Computed values

| compound | symmetry | system | method | remark | top zone-centre optical mode [cm-1] |
|---|---|---|---|---|---|
| ZnNaSH | R-3m | - | DFT (PBEsol) | without LO-TO splitting | 1630 |
| Mo5Ti3 | P4mm | - | PET-MAD-S 1.6 (machine-learned potential) | without LO-TO splitting | 264 |
| Zn5CdS4Se2 | P3m1 | +4.5% shear strain between [0001] and [11-20] | r2SCAN meta-GGA | without LO-TO splitting | 340 |
| Al2GaCuIr2Ti3 | Amm2 | - | DFT (PBEsol) | without LO-TO splitting | 359 |
| Fe2BaC2 | I4/mmm | +3% biaxial strain in the (001) plane | MACE-MPA-0 (machine-learned potential) | without LO-TO splitting | 542 |
| WTiCN | I41md | - | PET-OMat-S (machine-learned potential) | without LO-TO splitting | 680 |
| Au3TaTe4 | P-43m | - | r2SCAN meta-GGA | without LO-TO splitting | 191 |
| Hg4ZnCaSe4Te2 | Cm | at 4 GPa | r2SCAN meta-GGA | without LO-TO splitting | 248 |
| ZnNiCoZr | F-43m | +1% uniaxial strain along [111], other dimensions held | r2SCAN meta-GGA | without LO-TO splitting | 232 |
| VTi | P21/m | - | PET-OMat-S (machine-learned potential) | without LO-TO splitting | 228 |
| VB2 | R-3m | +0.8% uniaxial strain along [0001] | r2SCAN meta-GGA | without LO-TO splitting | 992 |
| GaAl2Lu2N5 | R-3m | - | r2SCAN meta-GGA | without LO-TO splitting | 729 |